Computed values

formula, space group, functional, result
AlNi9Hf2, "P4/mmm, #123", DFT (r2SCAN), "Hf 5d electron count per atom (filled states) 3.3; hafnium 5d band centre (filled states only, Fermi level at zero) -3.23 eV; Ni 3d electron count per atom (filled states) 8.9; nickel 3d band centre (filled states only, Fermi level at zero) -2.00 eV; Al 3p electron count per atom (filled states) 2.4; aluminum 3p band centre (filled states only, Fermi level at zero) -4.25 eV"
Sc3Ge5, "Fdd2, #43", DFT (r2SCAN), "Sc 3d electron count per atom (filled states) 2.0; scandium 3d band centre (filled states only, Fermi level at zero) -2.13 eV; Ge 4s electron count per atom (filled states) 1.4; germanium 4s band centre (filled states only, Fermi level at zero) -8.97 eV; Ge 4p electron count per atom (filled states) 2.9; germanium 4p band centre (filled states only, Fermi level at zero) -3.65 eV"
Cu3ZrTe4, P-43m, r2SCAN+rVV10, "Cu 3d electron count per atom (filled states) 9.7; copper 3d band centre (filled states only, Fermi level at zero) -2.33 eV; Zr 4d electron count per atom (filled states) 3.1; zirconium 4d band centre (filled states only, Fermi level at zero) -2.17 eV; Te 5s electron count per atom (filled states) 1.8; tellurium 5s band centre (filled states only, Fermi level at zero) -10.89 eV"
GaIn5Ag6, "Immm, #71", DFT (r2SCAN), "Ga 4s electron count per atom (filled states) 1.4; gallium 4s band centre (filled states only, Fermi level at zero) -5.72 eV; Ga 4p electron count per atom (filled states) 2.3; gallium 4p band centre (filled states only, Fermi level at zero) -3.53 eV"
Y6As3P2Te, "C2/m, #12", DFT (r2SCAN), "Y 4d electron count per atom (filled states) 2.0; As 4s electron count per atom (filled states) 1.5; arsenic 4s band centre (filled states only, Fermi level at zero) -10.96 eV; As 4p electron count per atom (filled states) 4.0; arsenic 4p band centre (filled states only, Fermi level at zero) -2.84 eV; P 3p electron count per atom (filled states) 4.0"
V2LuK2RbO8, "P-3m1, #164", DFT (r2SCAN), Rb 4p electron count per atom (filled states) 6.0; occupied Rb 4p band centre relative to the VBM -8.48 eV; K 3p electron count per atom (filled states) 6.0; occupied K 3p band centre relative to the VBM -11.42 eV; Lu 5d electron count per atom (filled states) 1.2; occupied Lu 5d band centre relative to the VBM -2.57 eV
TlCs4Br5, "I4, #79", r2SCAN+rVV10, Cs 5p electron count per atom (filled states) 6.0; occupied Cs 5p band centre relative to the VBM -6.89 eV; Tl 6s electron count per atom (filled states) 2.0; occupied Tl 6s band centre relative to the VBM -3.35 eV; Tl 6p electron count per atom (filled states) 0.8; Br 4p electron count per atom (filled states) 5.7
Sn2Fe3Li5O10, "P-1, #2", r2SCAN+U, Fe 3d electron count per atom (filled states) 6.0; occupied Fe 3d band centre relative to the VBM -4.55 eV; Sn 5s electron count per atom (filled states) 0.6; occupied Sn 5s band centre relative to the VBM -7.87 eV; Sn 5p electron count per atom (filled states) 0.9; occupied Sn 5p band centre relative to the VBM -5.52 eV